An O vacancy adjacent to H at an interstitial site (V_{O}–H_{i}) in ordered Hf0.5Zr0.5O2 (space group Pc, No. 7) (polar orthorhombic polymorph, (001) planes occupied alternately by hafnium and zirconium, defect of net charge -1 at the oxygen position 2.13 to 2.25 Å from 2 Hf and 2.13 to 2.26 Å from 2 Zr) was studied in r2SCAN (remark: such values missed their lab check, which had only other elements), where its initial-state Zr 3d core-level binding energy shift relative to the pristine crystal for an atom 2.0 Å from the defect center equals -0.80 eV, its initial-state Zr 3d core-level binding energy shift relative to the pristine crystal for an atom 2.1 Å from the defect center equals -0.83 eV and its initial-state Zr 3d core-level binding energy shift relative to the pristine crystal for an atom 3.7 Å from the defect center equals -0.16 eV. Within r2SCAN, a C substitutional on O adjacent to a Cl substitutional on O (C_{O}–Cl_{O}) in monoclinic ZrO2 (space group P2_1/c, No. 14) (charge state -1, at two O sites coordinated by 4 Zr at 2.15–2.27 Å and 3 Zr at 2.05–2.16 Å, respectively) (remark: such values missed their lab check, which had only other elements) is found to have an initial-state Zr 3d core-level binding energy shift relative to the pristine crystal for an atom 1.8 Å from the defect center of -0.81 eV, an initial-state Zr 3d core-level binding energy shift relative to the pristine crystal for an atom 1.9 Å from the defect center of -0.73 eV, an initial-state Zr 3d core-level binding-energy shift relative to the perfect crystal, averaged over 2 atoms 3.1 Å from the defect center of -0.71 eV, an initial-state Zr 3d core-level binding energy shift relative to the pristine crystal for an atom 3.4 Å from the defect center of -0.11 eV and an initial-state Zr 3d core-level binding energy shift relative to the pristine crystal for an atom 5.6 Å from the defect center of -0.30 eV.